crystal; space group; case; experimental value; theory; result
Co2MgSc2; #127; -; -; r2SCAN; "calculated density 4.43 g/cm^3; E_compound − E_competing phases 134 meV per atom; cohesive energy 3.95 eV atom⁻¹; electronic DOS g(E_F) 0.62 per eV per atom"
Fe17MgZn8; #83; -; -; r2SCAN; "calculated density 7.57 g/cm^3; E_compound − E_competing phases 41 meV per atom; cohesive energy 3.56 eV atom⁻¹; electronic DOS g(E_F) 0.51 per eV per atom"
SbSe2Ta2; #11; -; -; r2SCAN+rVV10; "calculated density 10.05 g/cm^3; E_compound − E_competing phases 18 meV per atom; cohesive energy 5.62 eV atom⁻¹; electronic DOS g(E_F) 0.30 per eV per atom"
magnesium aluminate; #13; -; "MgAl2O4 (Fd-3m): cohesive energy 6.101 eV per atom; MgAl2O4 (cubic, Fd-3m): density 3.59 g/cm³ (theoretical density)"; r2SCAN; "calculated density 3.64 g/cm^3; E_compound − E_competing phases 30 meV per atom; cohesive energy 6.12 eV atom⁻¹"
AlCoRuSi; #47; -; -; r2SCAN; "calculated density 7.51 g/cm^3; E_compound − E_competing phases 29 meV per atom; cohesive energy 5.43 eV atom⁻¹; electronic DOS g(E_F) 0.20 per eV per atom"
ReW; #11; -; -; r2SCAN; "calculated density 20.03 g/cm^3; E_compound − E_competing phases 46 meV per atom; cohesive energy 7.72 eV atom⁻¹; electronic DOS g(E_F) 0.56 per eV per atom"
AlO6TeTl; #150; -; -; r2SCAN; "calculated density 7.32 g/cm^3; E_compound − E_competing phases 31 meV per atom; cohesive energy 4.41 eV atom⁻¹"
calcite-type gallium borate; #167; -; -; r2SCAN; "calculated density 4.98 g/cm^3; cohesive energy 5.85 eV atom⁻¹"
Be3Se4Zn; #31; -; -; r2SCAN+rVV10; "calculated density 4.63 g/cm^3; E_compound − E_competing phases 16 meV per atom; cohesive energy 3.92 eV atom⁻¹"
Ir4Sb3Te5; R3; -; -; r2SCAN; "calculated density 10.93 g/cm^3; E_compound − E_competing phases 32 meV per atom; cohesive energy 4.37 eV atom⁻¹; electronic DOS g(E_F) 0.34 per eV per atom"
MgNi2Si2; #139; -; -; r2SCAN; "calculated density 4.75 g/cm^3; E_compound − E_competing phases 51 meV per atom; cohesive energy 4.47 eV atom⁻¹; electronic DOS g(E_F) 0.47 per eV per atom"
Y3ScGa4O12; Ia-3; -; -; r2SCAN; "calculated density 5.48 g/cm^3; cohesive energy 6.13 eV atom⁻¹"
Bi5RaTi3; #191; -; -; r2SCAN+rVV10; "calculated density 9.02 g/cm^3; cohesive energy 3.71 eV atom⁻¹; electronic DOS g(E_F) 0.487 per eV per atom"
CsRb5Mg5Br2Cl14; I4mm; no spin; -; r2SCAN+rVV10; "calculated density 3.12 g/cm^3; cohesive energy 3.54 eV atom⁻¹"
GaRbS2; #15; -; -; r2SCAN; "calculated density 3.43 g/cm^3; E_compound − E_competing phases -78 meV per atom; cohesive energy 3.62 eV atom⁻¹"
As3In2S6Zr6; #176; -; -; r2SCAN; "calculated density 5.05 g/cm^3; E_compound − E_competing phases 88 meV per atom; cohesive energy 5.20 eV atom⁻¹; electronic DOS g(E_F) 0.30 per eV per atom"
Ge4HfTa2Y2; #4; -; -; r2SCAN; "calculated density 9.72 g/cm^3; E_compound − E_competing phases -2 meV per atom; cohesive energy 5.89 eV atom⁻¹; electronic DOS g(E_F) 0.50 per eV per atom"
Sr7LaIr4Ta4O24; P1; -; -; r2SCAN; "calculated density 8.57 g/cm^3; cohesive energy 6.30 eV atom⁻¹; electronic DOS g(E_F) 0.166 per eV per atom"
Au2Ni3Pd; #12; -; -; r2SCAN; "calculated density 13.50 g/cm^3; E_compound − E_competing phases 161 meV per atom; cohesive energy 4.04 eV atom⁻¹; electronic DOS g(E_F) 0.73 per eV per atom"
BaCd3S4; #13; -; -; r2SCAN; "calculated density 4.45 g/cm^3; E_compound − E_competing phases 87 meV per atom; cohesive energy 3.27 eV atom⁻¹"
La2Ni2Al; Immm; -; -; r2SCAN; "calculated density 6.72 g/cm^3; E_compound − E_competing phases 24 meV per atom; cohesive energy 4.55 eV atom⁻¹; electronic DOS g(E_F) 0.75 per eV per atom"
pyrite-type MgSe2; #205; -; -; r2SCAN; "calculated density 4.48 g/cm^3; E_compound − E_competing phases -11 meV per atom; cohesive energy 3.25 eV atom⁻¹"
monticellite (calcium magnesium orthosilicate); #62; -; density 3.046 g/cm³ (monticellite, 298 K); r2SCAN; "calculated density 3.07 g/cm^3; E_compound − E_competing phases -14 meV per atom; cohesive energy 6.04 eV atom⁻¹"
iridium trioxide; #204; -; -; r2SCAN; "calculated density 8.67 g/cm^3; cohesive energy 4.44 eV atom⁻¹; electronic DOS g(E_F) 0.502 per eV per atom"